crystal & symmetry & system & method & result \\
\hline
TlScSe2 & P6_3/mmc & keeping the YTlSe2 lattice & DD-RSH-CAM & calculated band gap E_g 1.46 eV \\
CdZn4Se5 & R3m & -2.25% biaxial strain in the (0001) plane & r2SCAN meta-GGA & average volume per atom 23.2 Å^3/atom \\
GaZn3Ba & I4mm & - & HSE06 hybrid DFT & formation energy -0.26 eV/atom \\
gray antimony (Sb) & - & -0.5% biaxial strain parallel to (11-20) & r2SCAN meta-GGA & strain energy E_s 0.355 meV per atom; mean in-plane normal stress in the tension-positive convention -0.368 GPa \\